First-principles data

crystal; space group; case; method; remark; result
InHCl; I4/mmm; at 6 GPa; HISS; -; min. optical phonon freq. at Γ (imag. as negative) 37.21 cm⁻¹
CdK2Br2Cl2; C2/m; -; HSE06; -; calculated minimum direct energy gap 4.741 eV
MgPbCdZnTe4; P2/m; -; MACE-MPA-0 (machine-learned potential); -; mean atomic volume 29.6 Å3/atom
VTi2WC4; Pmm2; lattice fixed to that of WMo2VC4; LAK; -; DOS within ~0.2 eV of EF 0.772 states/eV per atom
SbAsS3; Pmn2_1; -; DSH; -; calculated minimum direct energy gap 1.728 eV
Al2CaO4; P2_1/m; ε_biax = +1.6% in the (001) plane, all other strains zero; HSE06; -; calculated band-gap energy 6.78 eV
Rb2CrF5; P4/mmm; +1.5% biaxial strain in the (001) plane; PBEsol; -; calculated band-gap energy 1.56 eV
Sc2CaO4; P2_1/m; -; PBEsol; without LO-TO splitting; highest phonon wavenumber at q = 0 (without LO–TO splitting) 590 cm⁻¹
Ni3PdSi4; Amm2; biaxial ε∥ = +1%, (100) plane; SevenNet-0 (machine-learned potential); -; "E(ε) − E(0) 0.942 meV/atom; average in-plane normal stress (+ tensile, − compressive) 1.169 GPa"
HgCs2FBr3; Immm; -; r2SCAN; -; mean atomic volume 34.8 Å3/atom
HgSiF6; R-3; -; HSE06; -; min. optical phonon freq. at Γ (imag. as negative) 90.24 cm⁻¹
Co2Sc2Mg; Immm; at 1.5 GPa; HSE06; -; calculated band-gap energy 0.00 eV